Calculated properties

| compound | case | functional | distance between the central Ge and the leaving Ge [Å] |
|---|---|---|---|
| second intermediate in the aqueous oxidation of the Ge-Ge bond of Ge(OH)2F-GeH3 (a cluster model of germanium) by peracetic acid | 3 further explicit waters, etchant at 1 mol/L, multistep oxidation; at this point: adduct | B3LYP-D4/C-PCM | 2.453 |
| the second intermediate in the aqueous cleavage of the Ge-Ge bond of GeH2(GeH3)-GeH3 (a cluster model of germanium) by F⁻ | 2 further explicit waters, etchant at 1 mol/L, direct path with no adduct; at this point: with the bond broken and a new group on the center | B3LYP-D4/C-PCM | 4.547 |